Calculated properties

ordered Mg₀.₂Hg₀.₈S₀.₂Te₀.₈ (I4̄m2, #119), (100) facet, 6.8 Å film | SG4 | electron affinity 4.23 eV
Co₃B₂O₆ (Pnnm, #58), iron atom occupying a cobalt lattice site (site 1 of 2), 1 in 12 | r²SCAN (remark: not the ground state) | substitution energy -0.23 eV
ZrZn₃ (P6₃/mmc, #194), (0001) facet, 8.6 Å film | r²SCAN | N(E) within ~0.2 eV of E_F 0.471 states/eV per atom
Sc₈C₃O (R3̄m, #166), tungsten atom occupying a scandium lattice site (next to 3 C), 1 in 16 | TM | N(E) within ~0.4 eV of E_F 0.637 states/eV per atom
NpAl₄ (Imma, #74), (100) facet, 8.8 Å film | GGA-PBEsol (remark: not the ground state) | mean nearest-neighbour distance 2.766 Å | slab thickness d between the centres of the outermost atoms 6.846 Å | separation of the closest pair of atoms 2.605 Å
Co, (0001) film, about 10 Å thick | HSE (remark: doubtful) | vacuum work function 4.68 eV
CaHfSiO5 (C2/c), Bi substituting for Si, 1 in 4 | DD-PBE0 | computed HOMO-LUMO gap 2.645 eV | net μ_spin per cell 1 μB | maximum site-projected spin moment 0.279 μB
Y₄Sb₃Bi (Pm3̄m, #221) | GGA-PBEsol | computed bandgap energy 0.00 eV
A15 Cr₃Rh, manganese atom occupying a chromium lattice site, 1 in 24 | GGA-PBEsol (remark: doubtful) | N(E) within ~0.4 eV of E_F 1.366 states/eV per atom | spin polarization around the Fermi energy -1.69 % | net μ_spin per cell 0.609 μB | maximum site-projected spin moment 1.787 μB
Y₅Te (P4/mmm, #123), (110) facet, 10.7 Å film | r²SCAN | mean nearest-neighbour distance 3.255 Å | slab thickness d between the centres of the outermost atoms 8.755 Å | separation of the closest pair of atoms 3.173 Å
LaV₂Si₂C (P4/mmm, #123), neutral carbon vacancy defect, 24-atom cell | GGA-PBEsol | mean radial displacement of the defect's first coordination shell (positive outward) 0.081 Å | maximum displacement of a host atom from its unrelaxed position 0.081 Å
Sb2Se3 (P21/c), sheet, 1 layer | r²SCAN+D3(BJ) | cleavage energy 0.37 J m⁻²
Rb₃RhCl₅F (Cm, #8) | GGA-PBEsol | maximum zone-centre vibrational frequency of the computational cell 442.1 cm⁻¹
CuGaGe₃ (P3₁21, #152) | HSE | computed bandgap energy 0.00 eV
LaCo₂SiN (Cmcm, #63) | GGA-PBEsol | cell volume per atom 13.5 Å³ per atom
Co₂PtNi₆ (C2/m, #12) | PET-OMat-S (machine-learned potential) | compression modulus 191 GPa
Zn₂GeSe₄ (I4̄2d, #122) | GGA-PBEsol | computed bandgap energy 0.40 eV
Hf₆TiMoC₆N₂ (Imm2, #44) | PET-OMat-S (machine-learned potential) | cell volume per atom 11.8 Å³ per atom
Ba₂YB₂O₆Cl (P2₁/m, #11), lutetium atom occupying an yttrium lattice site, 1 in 4 | rVV10 (remark: doubtful: it includes the strain energy of another functional's geometry) | substitution energy 0.28 eV
CaInGe (P63/mmc), neutral Ca-on-In antisite, 36-atom cell | r²SCAN | N(E) within ~0.4 eV of E_F 0.149 states/eV per atom
MnFe₂Ni (I4/mmm, #139), (100) facet, 5.2 Å film | HSE (remark: doubtful) | vacuum work function 4.17 eV
ordered Hf₀.₂Ti₀.₈C (C2/m, #12), (110) facet, 8.8 Å film | GGA-PBEsol | surface energy per unit area 3.84 J m⁻²
Ru7Ge2Si5 (P4/mmm), Ga substituting for Si (site 2 of 3), 10% Ga | r²SCAN | unit cell dimension a 2.941 Å | c 20.69 Å | mean distance between the dopant and its 8 nearest neighbours 2.569 Å | ΔV_atom/V_atom 0.367 %
CaCO3-IIIb (P-1) | r²SCAN (remark: doubtful: it includes the strain energy of another functional's geometry) | enthalpy of formation -2.45 eV/atom [expt.: CaCO3 (R-3c): formation enthalpy -2.5032 eV/atom (298 K)]